Calculated properties

Formula	Symmetry	Functional	Result
YInN2	R-3m	rev-vdW-DF2	enthalpy of formation -0.93 eV atom⁻¹
Ga4CoGd	Cmcm, #63	PBE+U	maximum local spin moment 6.910 μB